Crystal; Symmetry; System; Theory; Lowest ω_opt(Γ) (< 0 if imaginary) [cm⁻¹]
GaTeCl; P2_1/m, #11; -; rVV10; 50.49
L12 Ni3Ge; -; -0.8% strain applied along the [111] axis; DFT-HSE06; 157.3